Calculated properties

Al$_{2}$O$_{6}$SrTh in No. 155 by r2SCAN => theoretical band gap 4.89 eV